Simulation summary

Q: What does r²SCAN with spin–orbit coupling give for triclinic C7H16F3NO3S (space group P-1)?
A: The valence-band spin splitting is 0.00 meV, the spin-splitting coefficient αVB is 0.00 eV Å, the spin splitting ΔCB is 0.00 meV and the coefficient α of the linear-in-k spin splitting in the conduction band is 0.00 eV Å.